DFT results

ωB97M-V//r2SCAN+rVV10 predicts that the reaction O-H* + Ru(EtCp)2 → O-Ru(EtCp)* + EtCpH (Ru(EtCp)2 = bis(ethylcyclopentadienyl)ruthenium) at a full inhibitor layer of 3-hexyne (bound by hexyne + H* → C6H11*; 2.5 per nm²), less one molecule per cell, on a-HfO2 (6.7 OH/nm²) (in-plane cell area 1.19 nm²) (remark: not checked against measurements; from a constrained structure, not a true saddle; one patch of a glass that a learned potential made) has a transition-state level, with the zero of energy at the separated reactants of 1.43 eV and a TS energy on the inhibited surface relative to that on the uninhibited surface, each at its best site of 0.52 eV. PBEsol on HSE06 geometries gives a tantalum interstitial in Si-I (charge 0, spin 1/2, about C3v symmetry, nucleus: Si with 4 Si at 2.32 to 2.40 Å and 1 Ta at 2.52 Å, 2.52 Å from the atom with the most spin) (remark: sensitive to the k-mesh; the isotropic part lacks core polarization) a Fermi-contact hyperfine coupling a for silicon-29 of -4.11 MHz and an axial spin-dipolar term b of the ²⁹Si A-tensor (A∥ = a_iso + 2b) of -0.95 MHz.